First-principles data

Task: estimate the LDA result for Co1 Fe1 (#12) (remark: doubtful: it includes the strain energy of another functional's geometry).
Answer: enthalpy of formation 0.04 eV/atom

Task: estimate the PBE result for Fe4 Sn4 Tb3 (#42).
Answer: enthalpy of formation -0.24 eV/atom